Simulation summary

[PBE0-D3(BJ)//ωB97X-D3(BJ)] gas-phase conversion of Pt(CH2CHCH2)2 to Pt(CH2CHCH2)(CH3S) via protonolysis by CH3SH with release of CH3CHCH2 (remark: the same calculation in ωB97M-V missed its lab check on activation energies; the saddle lies below the separated products): H(TS) − H(separated reactants) at 298 K on the singlet (S = 0) surface = -13.2 kJ/mol
[LAK with a full core hole on r²SCAN geometries] amorphous Ga-Zn mixed oxide with a molar Ga-to-Zn ratio of 5:1, O atom (neighbours Ga at 1.87 Å (which has 4 O), Ga at 1.95 Å (5 O), Ga at 2.02 Å (5 O)), defect-free, melt-quenched sample 8, broadened by 1 eV, energy scale aligned to the experimental peak of ZnO (remark: not checked against measurements; a learned potential made the glass): absolute height of the 1st of 4 peaks in the oxygen K-edge absorption spectrum = 1.44 Mb, O K-edge absorption cross section at the 2nd of 4 peaks = 0.67 Mb, photoabsorption cross-section σ at the 3rd of 4 O K-edge peaks = 0.55 Mb, O K-edge NEXAFS peak height (absolute cross section, 4th of 4 peaks) = 0.47 Mb
[PBEsol ΔSCF on r²SCAN+rVV10 geometries] hydroxylated wurtzite ZnO(10-10) with 3.0 terminal OH, 3.0 bridging OH and 3.0 H2O per nm², surface O atom (bonded to Zn, and to Si of the adsorbate; accepting 2 H bonds from O; 0.1 Å above the adsorbate-free surface's top heavy atom) beside the adsorbed product of the step O-H* + SiH2Cl2 → O-SiH2Cl* + HCl, adsorbed at a surface density of 0.75 × 10¹⁴ per cm² (remark: its lab check passed, but had no case like this; the product may have lower forms): O 1s binding energy (referenced to the vacuum level of the adsorbate-free surface, calibrated to one measured line) = 535.77 eV, O 1s BE shift from the substrate signal = 0.73 eV
[HSE06 + transition-state theory with r²SCAN prefactors] V_O in a-In2O3, realization no. 6 of the 180-atom cell (remark: a learned potential made the glass; not checked against measurements; corrected for the glass's own relaxation): log10 diffusion coefficient (cm²/s) of the defect with charge +2 at T = 100 °C = -17.1, log10 diffusion coefficient (cm²/s) of the defect with charge +2 at T = 200 °C = -13.1